First-principles data

Ru(0001) with 1 ML of H in fcc sites, Si atom (in C7H20NSi, which has no bond to the surface; bonded to 3 C and N) of reacted SiMe3(NEt2) (turned into C7H20NSi (with H from the slab, with no bond to the surface)), at a coverage of 0.99/nm² by r2SCAN ΔSCF on r2SCAN+rVV10 geometries (remark: not checked against measurements; other products may be lower; the hole is probably overscreened in this small cell; a charge-transfer final state, so the main line may lie higher) => core-level Si 2p3/2 binding-energy shift (relative to Si bonded to N and 3 C in gaseous SiMe3(NEt2), after adding the adsorbate-free surface's work function) 1.89 eV, final-state (screening) part of the Si 2p3/2 shift (relative to Si bonded to N and 3 C in gaseous SiMe3(NEt2), after adding the adsorbate-free surface's work function) -1.38 eV
layer of SiCl adsorbed on the silicon/titanium-terminated (131) face of TiSi2 in the C54 structure (indexed with a < b < c), in-plane cell area 1.11 nm² by r2SCAN+rVV10//rev-vdW-DF2 (remark: not checked against measurements; at best metastable in rev-vdW-DF2) => mean energy of formation per adspecies at a surface density of 0.9 nm⁻², relative to SiH4(g), HCl(g) and H2(g) -1.91 eV, mean energy of formation per adspecies at a surface density of 10.9 nm⁻², relative to SiH4(g), HCl(g) and H2(g) -1.05 eV
amorphous HfO2 surface with an F coverage of 6.7 nm⁻², reaction Hf(NMe2)3* + F* → Hf vacancy + HfF(NMe2)3(g) at a top Hf atom (originally bonded to 5 F and 1 O), surface area of 1.19 nm² per cell by rev-vdW-DF2//r2SCAN+rVV10 (remark: not checked against measurements; one patch of a glass that a learned potential made; the surface is metastable, as it has a lower form) => energy required for desorption of the etch product 3.93 eV
AsH3 adsorbed at the bare (100) face of cubic TaN, distorted, coverage 0.65 per nm², reacted: split into AsH2 (on Ta) and H (on Ta), 1 As-H bond opened by r2SCAN+rVV10 (remark: this method missed its lab check; the thin slab distorts; the surface is metastable, as it has a lower form; other products may be lower) => E_ads for reactive adsorption from the gas phase (negative if exothermic) -2.25 eV
Ca-Zr co-doped wurtzite GaN with 25% Ca and 25% Zr on the cation sites, single-domain, fully relaxed Ga24Ca12Zr12N48 supercell, one special quasi-random structure by r2SCAN+rVV10 (remark: this method missed its lab check) => piezoelectric modulus d33 35.8 pm/V, piezoelectric modulus d31 -13.1 pm/V, piezoelectric modulus d15 -4.3 pm/V, effective d33,f of a film clamped by its substrate, along c 16.05 pm/V
an extra Cu atom in amorphous SrTiO3, charge +1, Fermi level at mid-gap, mean over cells' lowest sites by PBEsol on r2SCAN geometries (remark: not checked against measurements; a learned potential made the glass) => E_sol vs. bulk Cu 0.42 eV, insertion energy relative to an isolated Cu atom -3.66 eV
gas-phase ion-pair formation e⁻ + BBr3(SMe2) → BBr3⁻ + Me2S⁺ + e⁻ by ωB97M-V//ωB97X-D3(BJ) (remark: not checked against measurements) => thermodynamic threshold (T = 0 K) 8.60 eV
Sn-doped Ge (Fd-3m, 3.4×10²⁰ cm⁻³, 0.781 at.% substitutional Sn), non-SOC calculation, ordered array of neutral impurities, host at its undoped r2SCAN lattice constants, conduction band edge defined at L by r²SCAN (remark: not checked against measurements) => number of free charge carriers in the host bands per impurity atom 0.00
H2O adsorbed on the Ir (211) facet by RPBE//rev-vdW-DF2 (remark: the same calculation in rev-vdW-DF2 missed its lab check on binding energies) => Gibbs adsorption energy within the harmonic approximation at 200 °C and 10 Pa 0.77 eV, Gibbs adsorption energy within the harmonic approximation at 300 °C and 10 Pa 0.97 eV, Gibbs adsorption energy within the harmonic approximation at 400 °C and 10 Pa 1.17 eV
a single W adatom on α-cristobalite SiO2(101) with 4.9 Cl per nm², unreacted with the surface by r2SCAN+rVV10 (remark: this method missed its lab check; rests on an intact structure that is metastable against reacting with the surface) => binding energy relative to the free atom (positive = bound) 0.33 eV
substitutional P on Al sites at the Σ3 (111)[1-10] STGB in CsCl-structured NiAl, number of solute atoms per unit GB area = 3.52 nm⁻² by LAK + Landauer transport (remark: the same calculation in r2SCAN missed its lab check on pure metals' clean boundaries; may not be converged) => change in specific resistance relative to the clean grain boundary 0.215 fΩ m², RA 0.933 fΩ m², mean electron reflectivity 50.2 %, ballistic Landauer conductance per unit area 0.5380 ×10¹⁵ S/m²
reaction Ta(CH3NCH2)* → Ta* + CH3NCH2* on Al-terminated Al3Ta(110) by rev-vdW-DF2 (remark: this method missed its lab check) => activation energy from the adsorbed reactant 1.60 eV
3R-indium monoselenide, interstitial carbon (C_i) by r2SCAN+rVV10 => shortest C–Se separation, defect charge +1 1.75 Å, shortest C–Se separation, defect charge 0 1.98 Å
the transition state of the gas-phase reaction Mo(cyclo[CH2CHCHCHCHCHCH])(CO)2 + C6H5OH → MoH(cyclo[CH2CHCHCHCHCHCH])(OC6H5)(CO)2, singlet path; second reactant: a molecular model of a phenolic hydroxyl; surface modeled: an oxidised carbon mask, or a resist by ωB97X-D3(BJ) => imaginary frequency ν‡ (absolute value) 1128 cm⁻¹, bond length d_C–H of the additional bond between the two reacting species 1.78 Å, Mayer bond index of the additional C–H bond joining the two reactants 0.12, Hirshfeld charge of the first reactant fragment 0.23 e
the aqueous equilibrium [IrCl5(H2O)]²⁻ + Cl⁻ ⇌ [IrCl6]³⁻ + H2O by ωB97M-V/C-PCM//B3LYP-D4 with no outer waters (remark: the same calculation in ωB97M-V/SMD missed its lab check) => decadic logarithm of the complexation constant at 25 °C 0.7
gas-phase reaction e + IrO2(OH) → OH⁺ + IrO2 + 2e by B2GP-PLYP-D3(BJ)//ωB97X-D3(BJ) (remark: not checked against measurements) => thermodynamic threshold (T = 0 K) 16.57 eV
3C polytype of SiC (F-43m) with boron substituting for 3.7% of the silicon at a dopant density of 1.8×10²¹ cm⁻³, regularly spaced neutral dopants, constrained to the pristine r2SCAN cell, no SO coupling by TASK on r2SCAN geometries (remark: the same calculation in HSE06 missed its lab check) => calculated ΔEg (undoped host, same hole density, jellium background) 0.049 eV, hole optical mass in the jellium-doped pure host at equal carrier density 0.682 m_0, unscreened ħω_p (undoped host, same hole concentration in jellium) 1.90 eV
Ge(100)-(2×1), with one Br on each dimer atom, etch step (*Ge)2GeBr2 + HBr(g) → (*Ge)GeBr3 + *GeH (HBr breaking the Ge-Ge back bond; once the site has reacted with 1 Br2), 1.28 nm² cell by r2SCAN+rVV10 (remark: includes the strain of a crowded layer; one ligand starts as a bridge to another atom; other bonds change too) => Ge-Br distance at the transition state (a bond that the reaction forms) 2.54 Å, Ge-H distance at the transition state (a bond that the reaction forms) 1.79 Å, scissile Br–H bond length in the transition structure 1.93 Å, TS bond distance of the Ge–Ge bond cleaved in the reaction 2.54 Å, lower bound on the imaginary frequency of the transition state 627 cm⁻¹
amorphous InGaZnO4, O atom (neighbours Ga at 1.83 Å (which has 4 O), Zn at 1.90 Å (4 O), In at 2.17 Å (5 O)), defect-free, quenched sample 4, 1 eV broadening, energy scale calibrated to ZnO's measured peak by r2SCAN with a full core hole (remark: not checked against measurements; a learned potential made the glass) => O K-edge XAS peak cross-section (1st of 3 peaks) 0.99 Mb, maximum cross-section σ_max of O K-edge absorption peak 2 of 3 0.88 Mb, absolute height of the 3rd of 3 oxygen K-edge absorption peaks 0.35 Mb
zinc-blende silicon carbide, carbon-site nickel (Ni_C), defect conc. 1E20/cm³, charge 0 by r2SCAN + T-matrix and Boltzmann transport (remark: this method missed its lab check; may not be converged in the phonon mesh) => lattice thermal conductivity κL at 300 K for a boundary mean free path of 20 nm 26.0 W/m-K, lattice thermal conductivity κL at 300 K for a boundary mean free path of 100 nm 49.0 W/m-K, lattice thermal conductivity κL at 300 K for a boundary mean free path of 1000 nm 69.1 W/m-K
the gas-phase dissociative ionization e⁻ + ZrMeF2 → ZrMeF + F⁺ + 2 e⁻ by r2SCAN-D4//ωB97X-D3(BJ) (remark: not checked against measurements; a ground state's spin is unsure) => thermodynamic threshold (T = 0 K) 24.44 eV
Sc4NCl6 (space group Pbam), with b the longest axis and c the shortest by r²SCAN => lattice parameter along the a axis 11.734 Å, cell length b 11.908 Å, c-axis lattice parameter 3.493 Å
amorphous phase of In-Ga-Zn-O with 2:1:3 cation stoichiometry, Ga atom (neighbours O at 1.81, 1.84 and 1.86 Å; nearest metal Zn at 2.88 Å; 1.84 Å from the defect) with the most spin in its sphere at an O vacancy (charge +1; the missing O was bonded to 1 Ga and 3 Zn; nearest metals Ga at 1.8 Å, Zn at 1.9 Å, Zn at 2.4 Å, Zn at 2.4 Å and Zn at 3.3 Å) by HSE06 on r2SCAN geometries (remark: not checked against measurements; a learned potential made the glass; it may ionize in a larger cell; this method's Ga and In couplings were 30 to 70% too small in two measured radicals; the isotropic part lacks core polarization; this form is never the stable one in HSE06) => ⁶⁹Ga isotropic hyperfine coupling constant 928 MHz, smallest-magnitude ⁶⁹Ga A-tensor principal value 873 MHz, ⁶⁹Ga HFC tensor principal value of intermediate magnitude 877 MHz, ⁶⁹Ga hyperfine tensor eigenvalue of greatest magnitude 1034 MHz
Sn-decorated Σ3 (112)[1-10] coherent twin boundary of bcc Mo, dopant on Mo site, 1.37 dopant atoms/nm² by r²SCAN => shortest tin-molybdenum distance 2.80 Å, Q_Bader of solute Sn -0.24 e, expansion normal to the boundary relative to the clean boundary 0.04 Å